HSEsol gives the (100) facet of tetragonal As5 Ga1 In4 (I-4) (14.2-Å-thick slab) an ionization potential (IP) of 5.0 eV.
r2SCAN gives the (100) facet of tetragonal Ag1 Al2 Cu1 Te4 (I-42m) (9.1-Å-thick slab) an ionization potential (IP) of 5.2 eV.
r2SCAN predicts that the (100) surface of CdHgZn3Se5 (Imm2) (8.2 Å film) has an ionization potential (IP) of 5.7 eV.
HSE06 predicts that the (11-20) facet of trigonal As1 Ga2 In1 N2 (P3m1) (7.1-Å-thick slab) has an ionization potential (IP) of 5.4 eV.
HSE06 gives the (11-20) facet of rhombohedral Mg2 Pb3 S3 Se2 (R-3m) (8.0-Å-thick slab) an ionization potential (IP) of 5.5 eV.
HSE06 gives the (10-10) facet of hexagonal Al2 As1 In1 P2 (P63mc) (10.4-Å-thick slab) an ionization potential (IP) of 5.3 eV.
vdW-DF2 predicts that an atomically thin sheet of monoclinic Ca1 I6 Sr2 (C2/m) (2-layer stack) has an ionization potential (IP) of 6.8 eV.
TASK predicts that the (001) surface of AlNbO4 (P2/c) (7.3 Å film) has an ionization potential (IP) of 6.7 eV.
HSE06 gives an atomically thin sheet of monoclinic S1 Se3 Sn2 (P2/m) (number of layers: 1) (remark: doubtful) an ionization potential (IP) of 6.7 eV.
HSE06+D3 predicts that an atomically thin sheet of triclinic Re1 Se1 Te1 (P-1) (number of layers: 1) has an ionization potential (IP) of 5.3 eV.
HSEsol gives the (11-20) surface of In3Ga2PSb4 (R3m) (8.8 Å film) (remark: doubtful: this k-mesh is coarse for a metal) an ionization potential (IP) of 5.1 eV.
r2SCAN gives the (001) facet of cubic F6 Fe1 La1 (Fm-3m) (4.3-Å-thick slab) an ionization potential (IP) of 6.6 eV.
r2SCAN predicts that the (100) facet of tetragonal Ag2 Be1 Sn1 Te4 (I-42m) (12.1-Å-thick slab) has an ionization potential (IP) of 5.1 eV.
HSE06 gives the (100) facet of tetragonal Al2 As1 In3 Sb4 (I-4m2) (4.5-Å-thick slab) an ionization potential (IP) of 5.1 eV.
BLYP predicts that a film, in (010) orientation, of CuInS2 (copper indium sulfide) (roughly 8 angstroms thick, using the ordered phase's crystallographic axes, outermost sulfur atoms replaced by tellurium) has an ionization potential (IP) of 4.9 eV.
r2SCAN predicts that a sheet of Mn3PtS8 (R-3m) (2 layers) has an ionization potential (IP) of 6.2 eV.